Crystal, Symmetry, System, Method, Remark, Result
rutile tin dioxide, P42/mnm, "V_O, total magnetic moment 0 μB for q = +2 and 1 μB for q = +1", HSE06, -, E(+/2+) - E_VBM 2.42 eV; E_CBM - E(+/2+) 0.44 eV
amorphous gallium-zinc oxide (5:1 Ga:Zn), -, "O atom (bonded to 3 Ga; 2.83 Å from the defect) at an O vacancy (charge 0; the missing O was bonded to 3 Ga; nearest metals Ga at 1.6 Å, Ga at 1.7 Å, Ga at 2.3 Å, Ga at 3.2 Å and Ga at 3.3 Å)", r2SCAN, not checked against measurements; a learned potential made the glass; includes a lasting rearrangement of the glass; with the core hole its sign may differ, "initial-state O 1s core-level shift (CLS) from the mean O binding energy in the defect-free film 0.34 eV; ΔE_B(O 1s, initial state) with respect to the same site in the defect-free cell -0.06 eV"
a-GeS2, -, "reaction S-S + CH3OH → S-OCH3 + H-S of one molecule with one S-S bond, single bond picked as typical, 2.05 Å, attacked S with S/Ge neighbour counts 1/1, leaving S with S/Ge counts 1/1, angle 93° to the bond", r²SCAN on r²SCAN+rVV10 geometries, the same calculation in r2SCAN+rVV10 missed its lab check on reaction energies; a learned potential made the glass, "reaction energy ΔE referenced to the isolated molecule and the bare glass, negative if favorable 1.11 eV"
bare Pd(111), -, "ordered monolayer of the thiol C6H6S (R-SH → RS* + ½ H2, R = phenyl), 4.36 molecules per nm², 2 per cell", BEEF-vdW on rev-vdW-DF2 geometries, this kind of calculation missed its lab check; r2SCAN+rVV10's magnetism here may be an artefact; such changes were mostly too negative, work-function modification Δϕ due to the coating -1.65 eV
H at an interstitial site in amorphous In-Mg oxide (In:Mg = 5:1 at. ratio), -, average over sites, HSE06 + transition-state theory with r²SCAN prefactors, "a learned potential made the glass; not checked against measurements; in r2SCAN it would probably ionise first at some sites; leaves out hops that are too fast for the theory, which lowers the mean", "log10 hopping rate [s⁻¹], easiest (lowest-E_a) H hop among metals, charge -1, 100 °C 3.0; log10 hopping rate [s⁻¹], easiest (lowest-E_a) H hop among metals, charge -1, 250 °C 5.7; log10 hopping rate [s⁻¹], easiest (lowest-E_a) H hop among metals, charge -1, 400 °C 7.3"
the aqueous cleavage of the Ta-O bond of TaO(OH)2-OTaO(OH)2 (a cluster model of Ta2O5) by HF2⁻, -, "no further explicit waters, etchant at 1 mol/L, a path on which the metal first binds the new group", ωB97M-V/SMD//B3LYP-D4, "this method missed its lab check; the change with temperature is unreliable; rough, as its top isn't a saddle; the metal has fewer neighbors than in many solids, so may react far more easily than its film; the metal may hold too few waters; with so few waters the barrier may be far off; ωB97M-V's barriers on metals are below measured ones; forms with a further bridge, which can be much lower, were left out", Gibbs free energy barrier at 80 °C (largest rise from the reactants or any preceding minimum) 52.2 kJ/mol; per-bond log10 TST rate (rate in s⁻¹) for 1 M etchant at T = 80 °C 5.1
"Cd-doped Ge (Fd-3m, 6.8×10²⁰ cm⁻³, 1.56 at.% substitutional Cd)", -, "periodically repeated neutral dopants, lattice constants fixed at the undoped r2SCAN values, no SOC, L-point conduction band edge", r2SCAN, the same calculation in HSE06 missed its lab check; the band edge that is followed isn't the host's outermost in this method, calculated change in E_g with doping (host-like valence edge to host-like conduction edge) -0.202 eV
amorphous In-Ga-Zn oxide (In:Ga:Zn = 4:1:1), -, "O atom (neighbours Ga at 1.85 Å (which has 4 O), Zn at 1.92 Å (5 O), In at 2.17 Å (6 O)), defect-free, quenched sample 6, 1 eV broadening, energy scale calibrated to ZnO's measured peak", r²SCAN with half a core hole, such values missed their lab check; a learned potential made the glass, leading-edge position of the O K-edge XAS at σ_abs = 0.25 Mb 532.23 eV; centroid energy of the O K-edge absorption spectrum between 528 and 548 eV 538.79 eV; oxygen K-edge absorption peak energy (1st of 3 peaks) 534.8 eV; energy of the 2nd of 3 peaks in the O K-edge XANES 538.8 eV; O K-edge XANES peak position (peak 3 of 3) 544.6 eV
the transition state of the gas-phase ligand exchange Ir(EtCp)(CO)2 + AlCl3 → IrCl(CO)2 + Al(EtCp)Cl2, -, "singlet path, step 2 of 2", ωB97X-D3(BJ), -, magnitude of the imaginary vibrational frequency 57 cm-1; length of the extra iridium-chlorine bond connecting the two reaction partners 2.62 angstrom; Ir-Cl MBO (additional reactant–reactant bond) 0.23; Hirshfeld charge of the first reactant fragment 0.06 e
amorphous InGaZnO4, -, "O atom (bonded to 2 In, 1 Ga and 1 Zn; 2.98 Å from the defect) at an O vacancy holding two H (charge 0; as one H on metal and a hydroxyl; the missing O was bonded to 3 In; nearest metals In at 2.0 Å, In at 2.2 Å, In at 2.3 Å, Zn at 3.0 Å and In at 3.2 Å)", HSE06 on r²SCAN geometries, such values missed their lab check; a learned potential made the glass; includes a lasting rearrangement of the glass, C_Q(¹⁷O) -1.67 MHz
amorphous Ga-Zn oxide (Ga:Zn = 1:2), -, "H atom (neighbours Zn at 1.74 Å (which has 3 O), Zn at 1.81 Å (2 O); nearest O at 2.68 and 2.83 Å) at an O vacancy holding one H (charge -1; as H on metal; the missing O was bonded to 1 Ga and 3 Zn; nearest metals Zn at 1.3 Å, Ga at 1.7 Å, Zn at 2.0 Å, Zn at 2.1 Å and Zn at 3.2 Å)", r2SCAN, "such values missed their lab check, which had only other elements; a learned potential made the glass; it may ionize in a larger cell; metals trap two of the electrons, and in HSE06 such forms are almost never as stable as charge +1", ²H quadrupole coupling constant C_Q -0.028 MHz; EFG asymmetry parameter η 0.60
scission of surface-bound CH3OH into surface-bound CH3 and OH on Ir(111) predosed with Cl to 7.8 atoms/nm², -, slab cell with a surface area of 1.03 nm², r²SCAN+rVV10//rev-vdW-DF2, "the same calculation in rev-vdW-DF2 missed its lab check on clean surfaces' barriers; the search may have missed a lower arrangement of the layer; a lower path, on which other bonds change too, may exist", "apparent activation energy relative to the gas-phase reactant 2.07 eV; ΔE_a,app (covered − clean), with gas-phase reference states 0.65 eV"
amorphous SiO2 surface model (OH coverage = 4.1 nm⁻²), -, "band of the Si-O stretch of OH bonded to Si (mixed with the motion of the slab's own bonds; one mode per cell) at the reacting site after the step O-H* + O-Hf(NEtMe)3* → (O)2Hf(NEtMe)2* + HNEtMe (earlier: Hf(NEtMe)4 binds at O-H and loses NEtMe as HNEtMe), 1.5 nm² per periodic cell", r²SCAN+rVV10, "one small patch, and a learned potential made the glass; the product may have lower forms", average length of the bonds undergoing the stretching vibration 1.629 angstrom; Cartesian interatomic force constant along the bond 26.2 eV/Å²
an N vacancy near the interface of HfO2 on GaN(0001), -, "4.1 Å into the GaN from interface 1, the Ga face, (0001), of GaN against HfO2, at a site bonded to 4 Ga", HSE06, one site in one model; a metastable level; this method missed its lab check, "defect transition level (+3/+2) above E_V of GaN 0.63 eV; depth of the (+3/+2) level below the GaN conduction band minimum 2.58 eV; E_t − E_v (+3/+2), a-HfO2 1.72 eV; energy from the +3/+2 transition level up to the amorphous HfO2 CBM 3.83 eV; defect transition level (+2/+1) above E_V of GaN 0.49 eV; depth of the (+2/+1) level below the GaN conduction band minimum 2.72 eV"
wurtzite zinc oxide, P63mc, "Co_Zn, defect conc. 1E20/cm3, q = +1, 4 unpaired e⁻, excl. free-carrier scattering", HSE06 (partly with r²SCAN force constants) + T-matrix and Boltzmann transport, the same calculation in r2SCAN missed its lab check on dopants that give free carriers; the defect's scattering is probably a little low; leaves out scattering by the defect's spin or reorientation; the change in the bonds probably reaches beyond the atoms calculated; the longest shear waves are probably too slow, average phonon-defect scattering rate at 0.5 THz due to force-constant changes only 0.0075 ns⁻¹; average phonon-defect scattering rate at 1 THz due to force-constant changes only 0.092 ns⁻¹
Ga vacancy near the GaN(0001)/Al2SiO5 interface, -, "6.1-Å depth in GaN relative to interface 1, (0001) (Ga-polar) GaN face adjoining Al2SiO5, bonded to 4 N atoms", r2SCAN, one site in one model; the defect moves or rebonds away from this site; not converged with the cell's size; an unsure charge correction; the same calculation in HSE06 missed its lab check, "Hubbard U of the defect level, U_eff, with q = +3 as the middle charge state 0.70 eV"